Calculated properties

rutile SnO2 (P42/mnm), vacancy of Sn, charge -3, spin 1/2, about C1 symmetry, nucleus: O with 3 Sn at 2.07 to 2.08 Å, 2.61 Å from the atom with the most spin by r2SCAN on HSE06 geometries → CQ(¹⁷O) 5.20 MHz, Voronoi spin population of the atom 0.087 electrons